Computed values

an O vacancy with added F near the interface of SiO2 on the polar faces of 4H-SiC (model 3), 0.8 Å into the amorphous SiO2 from interface 1, the Si face, (0001), of 4H-SiC against SiO2 | r²SCAN (remark: one site in one model; the passivant doesn't stay bonded at the defect; not checked against measurements) | binding energy of F relative to a free F atom (positive if bound), charge state 0 before and after binding 4.63 eV | energy released on binding a free F atom with the Fermi level in the middle of the 4H-SiC band gap 4.63 eV | F binding energy Eb (free-atom reference, positive if bound, EF at the 4H-SiC CBM) 5.35 eV
bare Al(111), C atom (in CO; bonded to O, and to Al of the surface) of reacted CO2 (split into O (on Al) and CO (on Al)), coverage 0.91 per nm² | r²SCAN ΔSCF on r²SCAN+rVV10 geometries (remark: not checked against measurements; other products may be lower) | C 1s BE shift from C with 2 bonded O neighbors in CO2 vapor (WF of the adsorbate-free surface added) -7.74 eV | carbon 1s chemical shift (initial-state part, relative to carbon bonded to 2 O in CO2 vapour, after adding the work function of the surface without adsorbates) -1.62 eV | final-state (FS) term of the C 1s CLS (ref. C bound to 2 O in CO2 gas, adsorbate-free surface WF added) -6.12 eV